## amorphous oxide with a metal composition of In:Ga:Zn = 1:4:1, O atom (bonded to 2 Ga and 1 Zn; 2.65 Å from the defect) at an O vacancy holding one H (charge -1; as H on metal; the missing O was bonded to 1 In, 2 Ga and 1 Zn; nearest metals Ga at 1.7 Å, Zn at 2.1 Å, In at 2.3 Å, Ga at 2.6 Å and Ga at 3.4 Å)
LAK on r2SCAN geometries results
remark: such values missed their lab check; a learned potential made the glass; metals trap two of the electrons, and in HSE06 such forms are almost never as stable as charge +1; includes a lasting rearrangement of the glass
¹⁷O QCC (C_Q): 4.44 MHz

## amorphous In-Zn mixed oxide with a molar In-to-Zn ratio of 1:2, O atom (of a hydroxyl; neighbours Zn at 1.97 Å (which has 4 O), Zn at 2.13 Å (5 O), In at 2.41 Å (6 O); H at 0.972 Å; 0.97 Å from the defect) at interstitial H (charge -1; as a hydroxyl; nearest metals Zn at 2.5 Å, Zn at 2.5 Å, In at 2.7 Å, In at 2.9 Å and Zn at 3.0 Å)
HSE06 on r2SCAN geometries results
remark: such values missed their lab check; a learned potential made the glass; it may ionize in a larger cell; metals trap two of the electrons, and in HSE06 such forms are almost never as stable as charge +1; includes a lasting rearrangement of the glass
¹⁷O QCC (C_Q): -6.05 MHz
quadrupole asymmetry parameter η: 0.46

## amorphous In2O3, O atom (of a hydroxyl; neighbours In at 2.19 Å (which has 6 O), In at 2.32 Å (6 O), In at 2.43 Å (7 O); H at 0.976 Å; 0.98 Å from the defect) at interstitial H (charge +1; as a hydroxyl; nearest metals In at 2.4 Å, In at 2.7 Å, In at 2.7 Å, In at 2.8 Å and In at 2.8 Å)
LAK on r2SCAN geometries results
remark: such values missed their lab check; a learned potential made the glass
¹⁷O QCC (C_Q): -5.69 MHz
quadrupole asymmetry parameter η: 0.55

## amorphous In-Zn mixed oxide with a molar In-to-Zn ratio of 5:1, O atom (bonded to 4 In; 2.91 Å from the defect) at an O vacancy (charge +2; the missing O was bonded to 3 In; nearest metals In at 2.3 Å, In at 2.5 Å, In at 2.8 Å, In at 3.2 Å and In at 3.2 Å)
DFT (r2SCAN) results
remark: such values missed their lab check; a learned potential made the glass
¹⁷O QCC (C_Q): 2.81 MHz
quadrupole asymmetry parameter η: 0.73

## amorphous Ga-Zn mixed oxide with a molar Ga-to-Zn ratio of 1:1, O atom (bonded to 1 Ga and 2 Zn at 1.79 to 1.94 Å), pristine, quenched model 6
r2SCAN with semicore states results
remark: such values missed their lab check; a learned potential made the glass
¹⁷O QCC (C_Q): 4.51 MHz

## amorphous In-Ga mixed oxide with a molar In-to-Ga ratio of 2:1, O atom (bonded to 2 In and 2 Ga; 3.44 Å from the defect) at an O vacancy with one H 2.6 Å away (charge -1; as H on metal; the missing O was bonded to 2 In and 1 Ga; the metals nearest to the vacant site are In at 1.4 Å, In at 1.9 Å, Ga at 2.2 Å, In at 3.4 Å and In at 3.4 Å)
HSE06 on r2SCAN geometries results
remark: such values missed their lab check; a learned potential made the glass; metals trap two of the electrons, and in HSE06 such forms are almost never as stable as charge +1
¹⁷O QCC (C_Q): 1.57 MHz

## amorphous Ga-Zn oxide (Ga:Zn = 5:1), O atom (bonded to 2 Ga and 1 Zn at 1.83 to 2.01 Å), defect-free, quenched sample 3
r2SCAN with semicore states results
remark: such values missed their lab check; a learned potential made the glass
¹⁷O QCC (C_Q): 4.51 MHz

## amorphous oxide with a metal composition of In:Ga:Zn = 3:2:1, O atom (bonded to 1 In and 2 Ga; 2.12 Å from the defect) at an O vacancy (charge 0; the missing O was bonded to 1 In, 1 Ga and 2 Zn; nearest metals Ga at 1.7 Å, Zn at 2.0 Å, In at 2.4 Å, Zn at 2.5 Å and Ga at 3.2 Å)
DFT (r2SCAN) results
remark: such values missed their lab check; a learned potential made the glass; the sign means little, as η is near 1
¹⁷O QCC (C_Q): 5.28 MHz
quadrupole asymmetry parameter η: 0.99

## amorphous Ga2O3, O atom (bonded to 3 Ga; to 4 Ga without the defect; 2.61 Å from the defect) at interstitial H (charge -1; as H on metal; nearest metals Ga at 1.5 Å, Ga at 2.5 Å, Ga at 2.8 Å, Ga at 3.0 Å and Ga at 3.2 Å)
LAK on r2SCAN geometries results
remark: such values missed their lab check; a learned potential made the glass; usually not the lowest form at this charge; includes a lasting rearrangement of the glass
¹⁷O QCC (C_Q): 4.95 MHz

## amorphous In-Zn mixed oxide with a molar In-to-Zn ratio of 1:5, O atom (bonded to 4 Zn; 3.00 Å from the defect) at an O vacancy holding two H (charge +2; as one H on metal and a hydroxyl; the missing O was bonded to 4 Zn; nearest metals Zn at 1.9 Å, Zn at 2.0 Å, Zn at 2.2 Å, Zn at 2.4 Å and Zn at 2.7 Å)
LAK on r2SCAN geometries results
remark: such values missed their lab check; a learned potential made the glass
¹⁷O QCC (C_Q): -3.38 MHz

## amorphous oxide with a metal composition of In:Ga:Zn = 3:1:1, O atom (bonded to 2 In, 1 Ga and 1 Zn; to 2 In and 1 Zn without the defect; 2.47 Å from the defect) at an O vacancy with one H 2.8 Å away (charge -1; as H on metal; the missing O was bonded to 3 In; the metals nearest to the vacant site are In at 1.6 Å, In at 1.8 Å, In at 2.3 Å, In at 3.2 Å and Ga at 3.6 Å)
DFT (r2SCAN) results
remark: such values missed their lab check; a learned potential made the glass; it may ionize in a larger cell; metals trap two of the electrons, and in HSE06 such forms are almost never as stable as charge +1
¹⁷O QCC (C_Q): -2.75 MHz
quadrupole asymmetry parameter η: 0.71

## amorphous oxide with a metal composition of In:Ga:Zn = 10:1:1, O atom (bonded to 3 In; 2.37 Å from the defect) at an O vacancy (charge +2; the missing O was bonded to 4 In; nearest metals In at 2.0 Å, In at 2.2 Å, In at 2.3 Å, In at 2.3 Å and Ga at 3.4 Å)
LAK on r2SCAN geometries results
remark: such values missed their lab check; a learned potential made the glass
¹⁷O QCC (C_Q): 2.39 MHz